DFT results

tetragonal Na₂Bi₂O₂SSe in P4mm, +1.5% uniaxial strain along [001]; r2SCAN+D4; strain energy 1.032 meV atom⁻¹; uniaxial stress σ (positive in tension) 1.172 GPa
rock-salt CaSe in Fm-3m; PBE0@PBE; theoretical E_gap 3.74 eV; vs expt.: band gap 3.85 eV (NaCl type, single crystal, 2 K, indirect, X conduction band to Gamma valence band)